First-principles data

compound, symmetry, system, functional, remark, workfunction [eV]
orthorhombic Hf6CN5(0 1 0), Cmmm, 13.6 Å thick, r²SCAN+rVV10+SOC, -, 2.2
CaAl4, I4/mmm, "(100) surface, 4.3 Å film", r2SCAN, -, 4.0
tetragonal BaRuP(1 0 0), P4/nmm, 8.1 Å thick, r2SCAN, -, 3.0
tetragonal RhCo2Pt(1 0 0), I-4m2, 5.5 Å thick, optB88-vdW, -, 4.9
L12 ZrPt3(1 1 1), Pm-3m, 6.9 Å thick, vdW-DF-cx, -, 4.9
MgCo4Ge6, I-42m, "(001) surface, 4.3 Å film", LDA, -, 4.9
rhombohedral Ta2Mo3(0001), R-3m, 4.6 Å thick, HSE06, -, 3.5
rhombohedral Au3Sb2(11-20), R-3m, 5.9 Å thick, PBEsol, -, 4.5
tetragonal Y5NiAu4(1 0 1), P4/mmm, 13.8 Å thick, HSE06, -, 3.4
monoclinic TaSnS4, C2/m, "2D sheet, number of layers: 2", mBEEF, doubtful, 6.0
cubic TaTcIrAl(1 1 0), F-43m, 6.5 Å thick, r2SCAN, -, 4.7
monoclinic Y3CoTe(1 1 0), P21/m, 10.4 Å thick, HSE06, -, 3.1
Sc2ZnGa, Fm-3m, "(110) surface, 7.0 Å film", PBEsol, -, 4.0
orthorhombic NbSiC2(1 0 0), Pmn21, 7.9 Å thick, r²SCAN+D3(BJ)-ATM, -, 4.2
cubic HfIrCoIn(1 1 0), F-43m, 6.7 Å thick, PBEsol, -, 4.5
rhombohedral Hf2TaSe6, R-3, "2D sheet, number of layers: 2", r²SCAN+D3(BJ), -, 5.0
TiVCoAl, -, "(110) film, about 8 Å thick, with Mg for the outermost Al", r2SCAN, doubtful, 3.4
trigonal Lu2SnCl2, P-3m1, "2D sheet, 1 layer thick", rev-vdW-DF2, -, 3.7
tetragonal HfTa4C5(1 1 0), I4/mmm, 8.9 Å thick, PBEsol, -, 3.5
Sr2Ir, -, "(110) film, about 8 Å thick, with Co for the outermost Ir", rev-vdW-DF2, -, 2.9
Ni2SeTe2, P-1, "(001) surface, 5.0 Å film", HSE06, -, 5.0
tetragonal Sc5CN4(1 1 0), I4/m, 10.1 Å thick, PBEsol, -, 3.7
cubic CrIr3(1 1 1), Pm-3m, 4.4 Å thick, PBEsol, -, 5.4
trigonal CuAs2Se, P3m1, "2D sheet, number of layers: 2", MGGAC, doubtful, 4.4
K2Pd3Se4, Fmmm, "(110) surface, 8.2 Å film", HISS, -, 5.0
SrAl, -, "(11-20)-oriented film, thickness of about 9 Å, with substitution of the outermost Al by In", PBEsol, -, 3.4
tetragonal Hf2Zn2Ga(1 0 0), P4/mbm, 12.8 Å thick, PBEsol, -, 3.8
hexagonal CaZnPb(11-20), P63mc, 11.8 Å thick, r²SCAN+SOC, -, 3.6
cubic ScZrZn2(1 1 0), Fm-3m, 11.6 Å thick, PBEsol, -, 4.0
tetragonal VW3Cr4(1 1 0), P4/mmm, 10.5 Å thick, HSE06, -, 4.8
Sc2PtPd, -, "(110)-oriented film, thickness of about 9 Å, with substitution of the outermost Pd by Li", r2SCAN, -, 3.7
Hf3MoRu2, -, "(110)-oriented film, thickness of about 11 Å, with substitution of the outermost Ru by Fe", HSE06, doubtful, 4.2